Calculated properties

KTlSe in P2_13, cubic was studied in r2SCAN meta-GGA, where its total magnetic moment per atom equals 0.00 μB/atom.
Within r2SCAN meta-GGA, Li2MgIrGe in R3m, rhombohedral is found to have a total magnetic moment per atom of 0.00 μB/atom.